Calculations on the gas-phase protolysis Ir(EtCp)(CO)2 + HCOOH → Ir(HCOO)(CO)2 + EtCpH (EtCpH: 1-ethylcyclopentadiene) with r2SCAN-D4//ωB97X-D3(BJ) (remark: the same calculation in ωB97M-V missed its lab check on transition metals' reaction enthalpies) yield a ΔHr(T = 298 K) of 54.1 kJ/mol.

With r2SCAN ΔSCF on r2SCAN+rVV10 geometries, we obtain for an N atom (bonded to 2 C and Ti, and to Si of the surface; one of 3 alike) of intact adsorbed Ti(NMe2)4 on clean β-Si3N4(0001) surface (coverage 0.67 per nm²) (remark: its lab check passed, but had no case like this; the surface is metastable, as it has a lower form; at best metastable, as a reacted form is lower) a binding energy Eb of the nitrogen 1s level with respect to the vacuum level of the surface without adsorbates (calibrated to one measured line) of 405.29 eV, a N 1s chemical shift referenced to the substrate's own N 1s line of 2.65 eV, an initial-state part of BE(N 1s) − BE(substrate N 1s) of 2.73 eV and a relaxation contribution to the N 1s chemical shift with respect to the substrate peak of -0.08 eV.

Calculations on Ta(N(CH3)2)5(g) + H(g) → Ta(CH3NCH2)(N(CH3)2)4(g) + H2(g) with transition-state theory with Eckart tunneling on PBE0-D3(BJ)//ωB97X-D3(BJ) (remark: not checked against measurements) yield a common logarithm of the high-pressure limiting rate coefficient in cm³ molecule⁻¹ s⁻¹ at 100 °C of -10.4, a common logarithm of the high-pressure limiting rate coefficient in cm³ molecule⁻¹ s⁻¹ at 200 °C of -10.4, a common logarithm of the high-pressure limiting rate coefficient in cm³ molecule⁻¹ s⁻¹ at 300 °C of -10.3 and a common logarithm of the high-pressure limiting rate coefficient in cm³ molecule⁻¹ s⁻¹ at 400 °C of -10.3.

Calculations on the reaction Si-O + CH3OH → Si-OCH3 + H-O of one molecule with one Si-O bond in HfSiO4 in the amorphous state (at one 1.6 Å bond picked for a low transition state, with the attacked Si bonded to 4 O, and the leaving O to 1 Si and 1 Hf at an angle of 151° to the bond) with transition-state theory on r2SCAN+rVV10 (remark: not checked against measurements; a learned potential made the glass; other bonds change too; may be several orders of magnitude too high; the search is unsure in glasses with a metal; the attacked bond doesn't fully break; no tunnelling or back reaction) yield a log₁₀ of the pseudo-first-order rate constant per bond in s⁻¹, in equilibrium with gas at 1 bar and 25 °C of -9.1.